Relaxed structures from a DFT study of N on S's site next to Se on S's site in MoS2 (P63/mmc); 2H polytype, at the measured lattice

They can include metastable forms, forms that only their symmetry keeps from distorting, and reference structures, such as a clean host or a free molecule. Many lattices were held, and may come from another functional. Learned potentials proposed many of the starting structures, and made any amorphous part.

A supercell with the defect (24 Mo, 1 N, 46 S and 1 Se atoms, net moment 1 μB), relaxed in r2SCAN:
72
Lattice="0 10.9777 0 9.507 -5.4889 0 -3.169 0 -12.324" pbc="T T T"
Se 4.721 0.861 -10.951
S 6.29 -1.843 -10.79
S -1.584 0.91 -10.804
S 1.59 0.868 -10.791
S -0.003 3.657 -10.804
S 3.158 3.672 -10.806
S 6.34 3.669 -10.808
S -1.579 6.398 -10.807
S 1.608 6.444 -10.79
S 4.723 6.444 -10.789
S 0.049 9.146 -10.791
N 3.16 -1.844 -10.22
Mo -0.004 1.819 -9.253
Mo 3.146 1.837 -9.256
Mo 6.345 1.829 -9.265
Mo -1.596 4.567 -9.256
Mo 1.582 4.581 -9.251
Mo 4.745 4.578 -9.255
Mo -1.578 10.059 -9.255
Mo 6.336 -3.669 -9.248
Mo 1.661 -0.968 -9.213
Mo 4.666 -0.989 -9.218
Mo -0.002 7.314 -9.249
Mo 3.162 7.404 -9.207
S 6.331 -1.835 -7.698
S -1.584 0.907 -7.699
S 1.581 0.905 -7.699
S 4.747 0.905 -7.736
S -0.006 3.656 -7.71
S 3.165 3.665 -7.703
S 6.336 3.657 -7.713
S -1.593 6.398 -7.705
S 1.583 6.405 -7.693
S 4.747 6.402 -7.696
S 0.003 9.146 -7.698
S 3.164 -1.836 -7.524
S 6.338 -3.658 -4.63
S 1.583 -0.909 -4.623
S 4.754 -0.909 -4.628
S 7.924 -0.911 -4.632
S 0.001 1.833 -4.628
S 3.169 1.834 -4.627
S 6.337 1.834 -4.63
S 1.585 4.579 -4.628
S 4.754 4.579 -4.627
S 7.923 4.578 -4.628
S 0.001 7.323 -4.627
S 3.17 7.319 -4.623
Mo 7.923 -4.568 -3.074
Mo 3.172 -1.825 -3.073
Mo 6.339 -1.826 -3.08
Mo 1.586 0.92 -3.071
Mo 4.754 0.919 -3.074
Mo 7.922 0.919 -3.075
Mo 0.001 3.663 -3.076
Mo 3.17 3.664 -3.074
Mo 6.339 3.665 -3.075
Mo 1.586 6.408 -3.071
Mo 4.757 6.409 -3.071
Mo 0.001 9.154 -3.073
S 6.339 -3.649 -1.52
S 1.586 -0.911 -1.519
S 4.759 -0.913 -1.52
S 7.919 -0.917 -1.527
S -0.001 1.836 -1.52
S 3.171 1.834 -1.52
S 6.336 1.835 -1.525
S 1.584 4.576 -1.52
S 4.754 4.579 -1.52
S 7.922 4.58 -1.521
S 0.001 7.324 -1.523
S 3.171 7.324 -1.518

A supercell with the defect (24 Mo, 1 N, 46 S and 1 Se atoms, net moment 1 μB), relaxed in HSE06:
72
Lattice="0 10.9777 0 9.507 -5.4889 0 -3.169 0 -12.324" pbc="T T T"
Se 4.72 0.865 -10.937
S 6.293 -1.846 -10.776
S -1.582 0.909 -10.789
S 1.589 0.87 -10.777
S -0.003 3.656 -10.787
S 3.158 3.673 -10.792
S 6.34 3.669 -10.792
S -1.58 6.397 -10.793
S 1.605 6.441 -10.775
S 4.725 6.441 -10.774
S 0.046 9.143 -10.776
N 3.16 -1.845 -10.205
Mo -0.003 1.818 -9.253
Mo 3.146 1.839 -9.258
Mo 6.344 1.828 -9.267
Mo -1.597 4.567 -9.257
Mo 1.582 4.582 -9.252
Mo 4.745 4.579 -9.256
Mo -0.004 7.312 -9.25
Mo -1.577 10.059 -9.255
Mo 6.338 -3.67 -9.249
Mo 1.661 -0.969 -9.217
Mo 4.665 -0.99 -9.223
Mo 3.162 7.403 -9.209
S 4.745 0.904 -7.754
S 6.329 -1.837 -7.717
S -1.582 0.906 -7.715
S 1.583 0.903 -7.717
S -0.007 3.656 -7.727
S 3.164 3.666 -7.72
S 6.337 3.656 -7.731
S -1.595 6.396 -7.722
S 1.582 6.406 -7.71
S 4.747 6.402 -7.713
S 0.005 9.144 -7.716
S 3.164 -1.837 -7.545
S 6.339 -3.657 -4.612
S 1.584 -0.908 -4.606
S 4.754 -0.908 -4.61
S 7.924 -0.91 -4.613
S 0.002 1.834 -4.61
S 3.169 1.834 -4.609
S 6.338 1.835 -4.611
S 1.586 4.58 -4.61
S 4.754 4.58 -4.61
S 7.924 4.579 -4.61
S 0.001 7.323 -4.609
S 3.17 7.32 -4.606
Mo 7.923 -4.568 -3.072
Mo 3.171 -1.824 -3.072
Mo 6.339 -1.826 -3.078
Mo 1.586 0.921 -3.07
Mo 4.754 0.919 -3.072
Mo 7.923 0.919 -3.073
Mo 0.001 3.664 -3.074
Mo 3.171 3.665 -3.072
Mo 6.339 3.665 -3.073
Mo 1.586 6.408 -3.07
Mo 4.757 6.409 -3.07
Mo 0.001 9.154 -3.071
S 6.339 -3.649 -1.535
S 1.587 -0.91 -1.534
S 4.758 -0.913 -1.535
S 7.919 -0.916 -1.54
S -0.001 1.836 -1.535
S 3.171 1.835 -1.535
S 6.336 1.835 -1.538
S 1.584 4.577 -1.535
S 4.754 4.579 -1.535
S 7.923 4.581 -1.535
S 0.001 7.324 -1.537
S 3.171 7.324 -1.533

A supercell with the defect (24 Mo, 1 N, 46 S and 1 Se atoms, net moment 1 μB), relaxed in PBEsol:
72
Lattice="0 10.9777 0 9.507 -5.4889 0 -3.169 0 -12.324" pbc="T T T"
Se 4.722 0.861 -10.956
S 6.292 -1.844 -10.788
S -1.586 0.907 -10.801
S 1.587 0.866 -10.789
S -0.003 3.653 -10.801
S 3.157 3.669 -10.804
S 6.338 3.666 -10.807
S -1.578 6.395 -10.805
S 1.607 6.438 -10.786
S 4.722 6.437 -10.786
S 0.045 9.144 -10.788
N 3.159 -1.846 -10.216
Mo -0.006 1.816 -9.254
Mo 3.145 1.835 -9.258
Mo 6.344 1.827 -9.268
Mo -1.596 4.565 -9.258
Mo 1.58 4.578 -9.252
Mo 4.744 4.575 -9.256
Mo -1.58 10.056 -9.255
Mo 6.335 -3.671 -9.249
Mo 1.659 -0.971 -9.216
Mo 4.666 -0.991 -9.223
Mo -0.002 7.311 -9.25
Mo 3.161 7.401 -9.209
S 6.329 -1.837 -7.704
S -1.586 0.905 -7.703
S 1.581 0.901 -7.705
S 4.747 0.901 -7.743
S -0.008 3.653 -7.713
S 3.164 3.661 -7.708
S 6.336 3.653 -7.718
S -1.593 6.395 -7.71
S 1.582 6.403 -7.697
S 4.745 6.4 -7.701
S 0.003 9.144 -7.703
S 3.164 -1.838 -7.529
S 6.339 -3.656 -4.626
S 1.584 -0.906 -4.62
S 4.754 -0.906 -4.625
S 7.925 -0.907 -4.626
S 0.003 1.836 -4.623
S 3.17 1.837 -4.622
S 6.339 1.837 -4.623
S 1.587 4.582 -4.622
S 4.755 4.581 -4.622
S 7.924 4.58 -4.622
S 0.002 7.326 -4.621
S 3.17 7.322 -4.62
Mo 7.924 -4.565 -3.073
Mo 3.172 -1.822 -3.073
Mo 6.34 -1.823 -3.079
Mo 1.587 0.923 -3.069
Mo 4.755 0.922 -3.072
Mo 7.924 0.922 -3.072
Mo 0.002 3.666 -3.074
Mo 3.171 3.667 -3.071
Mo 6.34 3.667 -3.072
Mo 1.587 6.411 -3.069
Mo 4.757 6.411 -3.071
Mo 0.002 9.156 -3.07
S 6.34 -3.648 -1.524
S 1.588 -0.908 -1.521
S 4.758 -0.91 -1.525
S 7.92 -0.912 -1.528
S -0.001 1.839 -1.521
S 3.172 1.837 -1.522
S 6.337 1.836 -1.524
S 1.585 4.579 -1.521
S 4.755 4.582 -1.521
S 7.923 4.584 -1.522
S 0.001 7.326 -1.523
S 3.173 7.328 -1.52

A supercell with the defect (24 Mo, 1 N, 46 S and 1 Se atoms, net moment 1 μB), relaxed in RPBE:
72
Lattice="0 10.9777 0 9.507 -5.4889 0 -3.169 0 -12.324" pbc="T T T"
Se 4.722 0.862 -10.972
S 6.292 -1.844 -10.805
S -1.584 0.908 -10.818
S 1.589 0.867 -10.806
S -0.003 3.654 -10.817
S 3.158 3.669 -10.82
S 6.339 3.666 -10.822
S -1.58 6.396 -10.821
S 1.606 6.439 -10.805
S 4.723 6.439 -10.804
S 0.046 9.144 -10.806
N 3.16 -1.846 -10.24
Mo 6.336 -3.671 -9.25
Mo -0.004 1.817 -9.255
Mo 3.147 1.835 -9.257
Mo 6.344 1.827 -9.267
Mo -1.596 4.564 -9.258
Mo 1.581 4.578 -9.253
Mo 4.745 4.576 -9.257
Mo -0.003 7.311 -9.251
Mo -1.579 10.056 -9.256
Mo 1.657 -0.969 -9.218
Mo 4.669 -0.989 -9.223
Mo 3.162 7.397 -9.212
S 6.33 -1.838 -7.688
S -1.584 0.905 -7.688
S 1.581 0.902 -7.688
S 4.747 0.903 -7.725
S -0.007 3.654 -7.698
S 3.164 3.663 -7.692
S 6.336 3.654 -7.701
S -1.593 6.395 -7.694
S 1.582 6.403 -7.683
S 4.747 6.4 -7.685
S 0.003 9.144 -7.687
S 3.164 -1.838 -7.522
S 6.338 -3.655 -4.64
S 1.584 -0.907 -4.634
S 4.755 -0.907 -4.638
S 7.924 -0.909 -4.641
S 0.001 1.835 -4.638
S 3.17 1.836 -4.638
S 6.338 1.836 -4.639
S 1.586 4.581 -4.638
S 4.755 4.582 -4.638
S 7.923 4.581 -4.638
S 0.001 7.325 -4.637
S 3.171 7.321 -4.633
Mo 7.923 -4.565 -3.071
Mo 3.172 -1.822 -3.07
Mo 6.339 -1.824 -3.076
Mo 1.586 0.923 -3.069
Mo 4.755 0.921 -3.071
Mo 7.923 0.921 -3.072
Mo 0.001 3.666 -3.073
Mo 3.171 3.667 -3.072
Mo 6.34 3.667 -3.072
Mo 1.587 6.41 -3.069
Mo 4.757 6.411 -3.068
Mo 0.001 9.156 -3.07
S 6.34 -3.646 -1.503
S 1.586 -0.909 -1.504
S 4.759 -0.911 -1.503
S 7.919 -0.915 -1.51
S -0.001 1.838 -1.505
S 3.171 1.837 -1.505
S 6.336 1.837 -1.509
S 1.585 4.578 -1.505
S 4.754 4.581 -1.505
S 7.923 4.583 -1.506
S 0.001 7.326 -1.508
S 3.172 7.326 -1.503
